{"formula": "VTaHf2S4Se4", "sg": "C2/m", "xc": "rVV10", "remark": "without LO-TO splitting", "highest Γ-point phonon frequency [1/cm]": 320}
{"formula": "SiP", "sg": "P63mc", "xc": "rev-vdW-DF2", "D(E) averaged from about 0.2 eV below to about 0.2 eV above E_F [states/eV per atom]": 0.284, "Fermi velocity averaged over the Fermi surface [10⁵ m/s]": 7.811, "energy difference ΔE with respect to the R-3m phase [meV per atom]": 188.8}
{"formula": "In3RhPd2", "sg": "P-3m1", "xc": "DFT-HSE06", "volume [Å3/atom]": 17.1}
{"formula": "Pd2YP2", "sg": "P4/mmm", "xc": "DFT-r2SCAN", "ρ × λ parallel to the c axis [10⁻¹⁶ Ω m²]": 7.180}